Simulation summary

At the r²SCAN level, Ca2(CO3)F2 (space group Pbcn) shows a B/G ratio of 2.23, a longitudinal sound velocity of 6.38 km s⁻¹, a speed of sound (transverse waves) of 3.38 km s⁻¹, an average sound speed v_avg of 3.78 km s⁻¹, a characteristic Debye temperature Θ of 496 K and a minimum lattice contribution to the thermal conductivity of 1.4 W/m·K. At the r²SCAN level, LaZnGe (space group P6_3/mmc) (remark: metallic, and in good metals electrons carry most of the heat) shows a B/G ratio of 1.48, a longitudinal sound velocity of 4.64 km s⁻¹, a speed of sound (transverse waves) of 2.77 km s⁻¹, an average sound speed v_avg of 3.06 km s⁻¹, a characteristic Debye temperature Θ of 320 K and a minimum lattice contribution to the thermal conductivity of 0.70 W/m·K. According to r²SCAN, BaSc2S3 (space group P-3m1) (remark: metallic, and in good metals electrons carry most of the heat) has a B/G ratio of 1.73, a longitudinal sound velocity of 5.81 km s⁻¹, a speed of sound (transverse waves) of 3.32 km s⁻¹, an average sound speed v_avg of 3.69 km s⁻¹, a characteristic Debye temperature Θ of 395 K and a minimum lattice contribution to the thermal conductivity of 0.90 W/m·K. At the r2SCAN+U level, BiCrHfO6 (space group P4_2nm) shows a B/G ratio of 2.10, a longitudinal sound velocity of 6.25 km s⁻¹, a speed of sound (transverse waves) of 3.37 km s⁻¹, an average sound speed v_avg of 3.76 km s⁻¹, a characteristic Debye temperature Θ of 488 K and a minimum lattice contribution to the thermal conductivity of 1.4 W/m·K. At the r²SCAN level, K2SnCl2F4 (space group I4/mmm) shows a B/G ratio of 3.69, a longitudinal sound velocity of 3.08 km s⁻¹, a speed of sound (transverse waves) of 1.37 km s⁻¹, an average sound speed v_avg of 1.55 km s⁻¹, a characteristic Debye temperature Θ of 162 K and a minimum lattice contribution to the thermal conductivity of 0.40 W/m·K. According to r²SCAN, HfTi6Mn2 (space group C2/m) (remark: metallic, and in good metals electrons carry most of the heat) has a B/G ratio of 2.17, a longitudinal sound velocity of 5.72 km s⁻¹, a speed of sound (transverse waves) of 3.05 km s⁻¹, an average sound speed v_avg of 3.41 km s⁻¹, a characteristic Debye temperature Θ of 403 K and a minimum lattice contribution to the thermal conductivity of 1.0 W/m·K. At the r²SCAN level, AgAlGeS4 (space group I-4) shows a B/G ratio of 2.20, a longitudinal sound velocity of 4.31 km s⁻¹, a speed of sound (transverse waves) of 2.29 km s⁻¹, an average sound speed v_avg of 2.56 km s⁻¹, a characteristic Debye temperature Θ of 269 K and a minimum lattice contribution to the thermal conductivity of 0.62 W/m·K. At the r²SCAN level, ScHfCo2 (space group Fm-3m) (remark: metallic, and in good metals electrons carry most of the heat) shows a B/G ratio of 1.64, a longitudinal sound velocity of 5.13 km s⁻¹, a speed of sound (transverse waves) of 2.98 km s⁻¹, an average sound speed v_avg of 3.30 km s⁻¹, a characteristic Debye temperature Θ of 394 K and a minimum lattice contribution to the thermal conductivity of 0.99 W/m·K. At the r²SCAN level, BaB2S3O13 (space group Pnma) shows a B/G ratio of 1.44, a longitudinal sound velocity of 4.62 km s⁻¹, a speed of sound (transverse waves) of 2.77 km s⁻¹, an average sound speed v_avg of 3.07 km s⁻¹, a characteristic Debye temperature Θ of 392 K and a minimum lattice contribution to the thermal conductivity of 1.0 W/m·K. At the r²SCAN level, Cr4ZnGaN2 (space group P-6m2) (remark: metallic, and in good metals electrons carry most of the heat) shows a B/G ratio of 1.33, a longitudinal sound velocity of 6.55 km s⁻¹, a speed of sound (transverse waves) of 4.01 km s⁻¹, an average sound speed v_avg of 4.43 km s⁻¹, a characteristic Debye temperature Θ of 582 K and a minimum lattice contribution to the thermal conductivity of 1.6 W/m·K. At the r2SCAN+U level, EuMnO3 (space group Pnma) shows a B/G ratio of 2.25, a longitudinal sound velocity of 6.15 km s⁻¹, a speed of sound (transverse waves) of 3.25 km s⁻¹, an average sound speed v_avg of 3.63 km s⁻¹, a characteristic Debye temperature Θ of 480 K and a minimum lattice contribution to the thermal conductivity of 1.4 W/m·K. At the r²SCAN level, Zr6Sn2Si (space group P-62m) (remark: metallic, and in good metals electrons carry most of the heat) shows a B/G ratio of 1.77, a longitudinal sound velocity of 5.50 km s⁻¹, a speed of sound (transverse waves) of 3.12 km s⁻¹, an average sound speed v_avg of 3.47 km s⁻¹, a characteristic Debye temperature Θ of 369 K and a minimum lattice contribution to the thermal conductivity of 0.83 W/m·K. According to r²SCAN, Ti2Ru3Sn (space group P4/mmm) (remark: metallic, and in good metals electrons carry most of the heat) has a B/G ratio of 1.97, a longitudinal sound velocity of 6.27 km s⁻¹, a speed of sound (transverse waves) of 3.45 km s⁻¹, an average sound speed v_avg of 3.84 km s⁻¹, a characteristic Debye temperature Θ of 463 K and a minimum lattice contribution to the thermal conductivity of 1.2 W/m·K. At the r²SCAN level, Cr2RhN (space group P-6m2) (remark: metallic, and in good metals electrons carry most of the heat) shows a B/G ratio of 1.65, a longitudinal sound velocity of 6.77 km s⁻¹, a speed of sound (transverse waves) of 3.92 km s⁻¹, an average sound speed v_avg of 4.35 km s⁻¹, a characteristic Debye temperature Θ of 579 K and a minimum lattice contribution to the thermal conductivity of 1.6 W/m·K. According to r²SCAN, BaSrGa3 (space group Cmcm) (remark: metallic, and in good metals electrons carry most of the heat) has a B/G ratio of 1.63, a longitudinal sound velocity of 3.32 km s⁻¹, a speed of sound (transverse waves) of 1.93 km s⁻¹, an average sound speed v_avg of 2.14 km s⁻¹, a characteristic Debye temperature Θ of 206 K and a minimum lattice contribution to the thermal conductivity of 0.42 W/m·K. At the r²SCAN level, YAu3Ga3 (space group P21/m) (remark: metallic, and in good metals electrons carry most of the heat) shows a B/G ratio of 3.67, a longitudinal sound velocity of 3.56 km s⁻¹, a speed of sound (transverse waves) of 1.59 km s⁻¹, an average sound speed v_avg of 1.80 km s⁻¹, a characteristic Debye temperature Θ of 201 K and a minimum lattice contribution to the thermal conductivity of 0.53 W/m·K. At the r²SCAN level, Sr3Zn8In3 (space group Immm) (remark: metallic, and in good metals electrons carry most of the heat) shows a B/G ratio of 1.83, a longitudinal sound velocity of 3.77 km s⁻¹, a speed of sound (transverse waves) of 2.12 km s⁻¹, an average sound speed v_avg of 2.36 km s⁻¹, a characteristic Debye temperature Θ of 251 K and a minimum lattice contribution to the thermal conductivity of 0.57 W/m·K. At the r²SCAN level, RhGeTe (space group Pbca) shows a B/G ratio of 1.53, a longitudinal sound velocity of 5.13 km s⁻¹, a speed of sound (transverse waves) of 3.03 km s⁻¹, an average sound speed v_avg of 3.36 km s⁻¹, a characteristic Debye temperature Θ of 369 K and a minimum lattice contribution to the thermal conductivity of 0.85 W/m·K. According to r2SCAN+rVV10, C32H30CoN2O10 (space group P-1) has a B/G ratio of 3.00, a longitudinal sound velocity of 4.03 km s⁻¹, a speed of sound (transverse waves) of 1.94 km s⁻¹, an average sound speed v_avg of 2.18 km s⁻¹, a characteristic Debye temperature Θ of 307 K and a minimum lattice contribution to the thermal conductivity of 0.99 W/m·K. According to r2SCAN+U, Sr3HfV2O9 (space group C2) has a B/G ratio of 1.64, a longitudinal sound velocity of 6.99 km s⁻¹, a speed of sound (transverse waves) of 4.06 km s⁻¹, an average sound speed v_avg of 4.50 km s⁻¹, a characteristic Debye temperature Θ of 581 K and a minimum lattice contribution to the thermal conductivity of 1.6 W/m·K. At the r²SCAN level, La2Au3Al6 (space group P-62m) (remark: metallic, and in good metals electrons carry most of the heat) shows a B/G ratio of 2.61, a longitudinal sound velocity of 4.35 km s⁻¹, a speed of sound (transverse waves) of 2.19 km s⁻¹, an average sound speed v_avg of 2.45 km s⁻¹, a characteristic Debye temperature Θ of 264 K and a minimum lattice contribution to the thermal conductivity of 0.64 W/m·K. According to r2SCAN+rVV10, NiAs-type MgTe (space group P6_3/mmc) has a B/G ratio of 2.04, a longitudinal sound velocity of 4.21 km s⁻¹, a speed of sound (transverse waves) of 2.29 km s⁻¹, an average sound speed v_avg of 2.56 km s⁻¹, a characteristic Debye temperature Θ of 257 K and a minimum lattice contribution to the thermal conductivity of 0.56 W/m·K. According to r²SCAN, Ca8Rh2Ag (space group Cm) (remark: metallic, and in good metals electrons carry most of the heat) has a B/G ratio of 2.74, a longitudinal sound velocity of 3.60 km s⁻¹, a speed of sound (transverse waves) of 1.78 km s⁻¹, an average sound speed v_avg of 2.00 km s⁻¹, a characteristic Debye temperature Θ of 191 K and a minimum lattice contribution to the thermal conductivity of 0.41 W/m·K. According to r²SCAN, Ru2CrAl (space group P4/mmm) (remark: metallic, and in good metals electrons carry most of the heat) has a B/G ratio of 1.63, a longitudinal sound velocity of 6.92 km s⁻¹, a speed of sound (transverse waves) of 4.02 km s⁻¹, an average sound speed v_avg of 4.46 km s⁻¹, a characteristic Debye temperature Θ of 564 K and a minimum lattice contribution to the thermal conductivity of 1.5 W/m·K.